Compound & Symmetry & System & Method & Remark & Result \\
\hline
AuAg2In & I-4m2 & - & DFT (PBEsol) & - & electronic DOS in a window of about ±0.4 eV centered on the Fermi energy 0.292 states/eV per atom \\
CeGa$_2$ & #191 & - & HISS & doubtful: the cells may be in different spin or electronic states, so their differences needn't come from the stated change & electronic DOS in a window of about ±0.4 eV centered on the Fermi energy 0.395 states/eV per atom; degree of spin polarisation around E$_F$ -2.41 %; maximum atom-resolved spin moment 0.991 μB \\
Ca2CoC2N2 & C2/c & Mn substituting for Co, 1 in 4 & r2SCAN meta-GGA & - & electronic DOS in a window of about ±0.4 eV centered on the Fermi energy 0.158 states/eV per atom; degree of spin polarisation around E$_F$ 47.52 %; M$_{tot}$ per cell 1.997 μB; maximum atom-resolved spin moment 0.522 μB \\
RuNi$_3$Si$_8$ & #69 & - & MS-PBEl & - & electronic DOS in a window of about ±0.4 eV centered on the Fermi energy 0.213 states/eV per atom \\
NbMo2Si6 & C222 & neutral Nb-on-Mo antisite, 36-atom cell & MVS & - & electronic DOS in a window of about ±0.4 eV centered on the Fermi energy 0.241 states/eV per atom \\
FeSi2 & P4/mmm & Ca substituting for Fe, 1 in 8 & r2SCAN meta-GGA & doubtful & electronic DOS in a window of about ±0.4 eV centered on the Fermi energy 0.297 states/eV per atom; degree of spin polarisation around E$_F$ 40.06 %; M$_{tot}$ per cell 4.41 μB; maximum atom-resolved spin moment 0.936 μB \\
BaAg$_3$In$_4$ & #123 & - & optPBE-vdW & - & electronic DOS in a window of about ±0.4 eV centered on the Fermi energy 0.438 states/eV per atom \\
PdAuSnBi & #156 & neutral Au-on-Pd antisite, 36-atom host supercell & HSE06 hybrid DFT & - & electronic DOS in a window of about ±0.4 eV centered on the Fermi energy 0.368 states/eV per atom \\